DFT results

According to HSE06 on r2SCAN geometries, an O atom (bonded to 3 In; 3.34 Å from the defect) at interstitial H (charge +1; as a hydroxyl; nearest metals In at 2.6 Å, Ga at 2.7 Å, In at 2.7 Å, In at 3.3 Å and In at 3.4 Å) in amorphous InGaZnO_x (In/Ga/Zn molar ratio 10/1/1) (remark: such values missed their lab check; a learned potential made the glass; includes a lasting rearrangement of the glass) has a ¹⁷O quadrupole coupling constant (C_Q) of 4.32 MHz.
At the r2SCAN with HSE06 band edges level, a Fe_C center in silicon carbodiimide nitride in Aea2 (for atomic reservoirs at Δμ(Fe) = -0.31 eV and Δμ(C) = 0 eV, zero being the pure element) (remark: the host itself is unstable; the chemical potentials are unsure; not converged with the cell's size; an unsure finite-size correction; not checked against measurements) shows a defect formation energy ΔHD,q (q = -3, EF = EV) of 16.31 eV and a defect formation energy ΔHD,q (q = -4, EF = EV) of 22.66 eV.
At the r2SCAN level, Mg on Hf's site next to Sr on Hf's site in HfZrO4 in Pc (polar orthorhombic phase, Hf and Zr in alternate (001) planes, charge 0) (remark: such values missed their lab check) shows an initial-state O 1s BE shift vs. pristine bulk (one atom at 3.8 Å from the defect center, highest-valued of 3 distinct environments there) of 2.89 eV, a ΔEB(O 1s) w.r.t. perfect bulk (initial-state approx., 1 atom, 4.1 Å from defect center) of -0.45 eV and a ΔEB(O 1s) w.r.t. perfect bulk (initial-state approx., 1 atom, 4.3 Å from defect center) of -0.34 eV.
According to PBEsol on r2SCAN+rVV10 geometries, a free-standing (011) slab of polar orthorhombic (Pca21) HfO₂ with 8 cation layers (polar axis along c, each face with 1 extra O in peroxide form per 37 Å² surface cell) (remark: not checked against measurements; includes the effect of the field from its faces' net charge; the bare film is only metastable; it may have no barrier to the lower form; only metastable) has an oxygen adsorption energy E_ads per adatom in the peroxo configuration, with respect to the clean film and O₂ (exothermic if negative) of -0.012 eV.
According to LC-ωPBE-D3(BJ)/SMD//B3LYP-D4, H₃O⁺-assisted Si–O bond scission by HF in the titanium silicate cluster SiF₃-OTi(OH)₃ in water (with 3 extra water molecules treated explicitly, 1 mol L⁻¹ preassembled etchant, via an associative pathway) (remark: this method missed its lab check; includes the metal's uptake of water; the metal may hold too few waters; forms with a further bridge, which can be much lower, were left out) has a complexation free energy at 25 °C (reactant complex minus separated reactants) of -4.4 kJ/mol, a Gibbs activation energy ΔG‡ of TS1 measured from the separate reactants (2 H transfers with formation of the Si-F bond, 25 °C) of 9.1 kJ/mol, a Gibbs free energy of the first intermediate (adduct) relative to the separated reactants at 25 °C of -27.3 kJ/mol, a relative free energy of TS2 at 25 °C (Si-O bond formation, separated reactants taken as zero) of -5.2 kJ/mol, a free energy of intermediate 2 (an adduct) with respect to the isolated reactants at 25 °C of -29.3 kJ/mol and a G_rel of the 3rd TS (Si–O bond scission with H transfer, T = 25 °C, zero at isolated reactants) of 2.4 kJ/mol.
According to PBEsol, B migration in bulk Cu (remark: the same calculation in r2SCAN missed its lab check) has an E(substitutional B) − E(most stable B state there) of 0.09 eV and an energy of interstitial B above the most favourable B configuration there of 0.00 eV.
At the r2SCAN level, V,N-codoped polar orthorhombic ZrO₂ (Pca2₁) with V on 6.25% of cation sites and N on 3.12% of anion sites (fully relaxed, one Zr₃₀V₂O₆₂N₂ special quasirandom structure (SQS), single-domain, x_1 along the long axis and x_3 along P, with P referenced to fluorite) (remark: not checked against measurements; functionals disagree widely) shows a piezoelectric strain coefficient d33 of -1.5 pm/V and a thin-film piezoelectric coefficient d33,f along c, substrate-clamped of -4.30 pm/V.
According to RPBE//rev-vdW-DF2, splitting of chemisorbed CH₂NH₂ into adsorbed CHNH₂ and a hydrogen adatom on Al-terminated Ni₂Al₃(101̄1) has an Ea from the adsorbed reactant of 1.54 eV.